HfO2: monoclinic HfO2 with 1 F, 3 O and 1 Si added, and 1 Hf removed, in charge state −1, structure 467b0a by PBEsol => energy from the start -0.16 eV
Si: the Si(001) surface with 1 As, 1 Si and 2 H added, structure be96d9 by PBEsol => energy from the start -2.22 eV
SiC: 4H-SiC with 1 C and 2 N added, structure 66b60d by PBEsol => energy from the start -0.29 eV